Calculated properties

[DFT (r2SCAN)] CaBe2Ge2-type LaIr2Si2: modulus of rigidity = 70 GPa, Young modulus = 186 GPa
[r2SCAN+U] Cu5O2(PO4)2 (P-1): modulus of rigidity = 41 GPa, Young modulus = 105 GPa
[r2SCAN+rVV10] KBiTe2 (R-3m): modulus of rigidity = 18 GPa, Young modulus = 44 GPa
[r2SCAN+rVV10] Ba3P14 (P21/c): modulus of rigidity = 15 GPa, Young modulus = 38 GPa
[DFT (r2SCAN)] Fe7Ni5 (Cmmm): modulus of rigidity = 64 GPa, Young modulus = 171 GPa
[DFT (r2SCAN)] ZrSn2O6 (P-31m): modulus of rigidity = 102 GPa, Young modulus = 261 GPa
[DFT (r2SCAN)] Nb3Ge (triniobium germanide) (P42/n), non-spin-polarized: modulus of rigidity = 69 GPa, Young modulus = 184 GPa
[DFT (r2SCAN)] tetragonal Mn2RhSn (I-4m2): modulus of rigidity = 57 GPa, Young modulus = 148 GPa
[r2SCAN+U] Sm2MnTiO6 (P21/c): modulus of rigidity = 77 GPa, Young modulus = 201 GPa
[r2SCAN+U] Y2Cu2O5 (Pna21): modulus of rigidity = 54 GPa, Young modulus = 143 GPa
[DFT (r2SCAN)] SmFe2Al (Pmma): modulus of rigidity = 50 GPa, Young modulus = 126 GPa
[DFT (r2SCAN)] Ni3FeS4 (P-43m): modulus of rigidity = 26 GPa, Young modulus = 67 GPa
[DFT (r2SCAN)] MoZn6 (Fm-3m): modulus of rigidity = 52 GPa, Young modulus = 134 GPa
[DFT (r2SCAN)] Ba2Ir3O8 (C2/m): modulus of rigidity = 34 GPa, Young modulus = 94 GPa
[DFT (r2SCAN)] Li2MgGeO4 (lithium magnesium germanate) (Pmn21): modulus of rigidity = 47 GPa, Young modulus = 120 GPa
[DFT (r2SCAN)] Cs2HfS3 (Cmcm): modulus of rigidity = 12 GPa, Young modulus = 30 GPa